r2SCAN predicts that an O atom (neighbours Ga at 1.90 Å (which has 4 O), Ga at 1.98 Å (5 O), In at 2.20 Å (5 O), In at 2.23 Å (5 O); 2.24 Å from the defect) at an O vacancy (charge +2; the missing O was bonded to 3 In; nearest metals In at 1.9 Å, In at 2.3 Å, In at 2.3 Å, Ga at 3.0 Å and Ga at 3.5 Å) in amorphous phase of InGaZnO₄ (3 K/ps quench) (remark: such values missed their lab check; a learned potential made the glass) has a quadrupole coupling C_Q of ¹⁷O of -2.19 MHz and a field-gradient asymmetry η of 0.28.